Compound  Case  Theory  Remark  ¹⁷O quadrupole coupling constant (C_Q) [MHz]
amorphous InGaZnO4  O atom (bonded to 2 In and 2 Zn; 2.55 Å from the defect) at an O vacancy (charge +2; the missing O was bonded to 3 In and 1 Zn; nearest metals In at 2.2 Å, Zn at 2.3 Å, In at 2.4 Å, In at 2.6 Å and Ga at 3.1 Å)  LAK on r2SCAN geometries  such values missed their lab check; a learned potential made the glass  1.74